Simulation summary

bare TiN(100), RuO4 adsorbed on a full inhibitor layer of HCOOH (bound by HCOOH → CHO2* + ½ H2; 5.6 per nm²), less one molecule per cell,, 1.78 nm² cell by r2SCAN+rVV10 → shortest distance from the molecule's O to the surface's Ti 1.76 Å, height of the precursor's Ru above the undisturbed layer's top heavy atom 0.8 Å, net Bader charge of the adsorbed molecule -1.52 e